| formula | space group | case | theory | remark | acceptor ionisation energy (E<sub>A</sub> − E<sub>V</sub>) [eV] | deepest defect level measured from the nearest band edge [eV] |
|---|---|---|---|---|---|---|
| CdCu<sub>2</sub>GeS<sub>2</sub>Se<sub>2</sub> | C2 | iron incorporated on the germanium sublattice (Fe<sub>Ge</sub>) | r2SCAN, against HSE06's band edges | - | 0.07 | 0.07 |
| CdIn<sub>4</sub>Sb<sub>4</sub>Se | R3m | interstitial oxygen (O<sub>i</sub>) | r2SCAN+rVV10, against HSE06's band edges | - | 0.19 | 0.12 |
| BaO<sub>4</sub>Tm<sub>2</sub> | Cmcm | strontium incorporated on the thulium sublattice (Sr<sub>Tm</sub>) | r2SCAN, against HSE06's band edges | 4f levels left out | 0.98 | 0.98 |
| α-GeMg<sub>2</sub>O<sub>4</sub> | - | scandium incorporated on the germanium sublattice (Sc<sub>Ge</sub>) | r2SCAN, against HSE06's band edges | - | 1.99 | 1.99 |